First-principles data

r2SCAN+rVV10 run on B1 Ba3 O3 Sb1 [#194] finished: one-dimensional rms displacement of Ba atoms at 0 K = 0.039 angstrom, one-dimensional rms displacement of Sb atoms at 0 K = 0.041 angstrom, one-dimensional rms displacement of B atoms at 0 K = 0.055 angstrom, one-dimensional rms displacement of O atoms at 0 K = 0.063 angstrom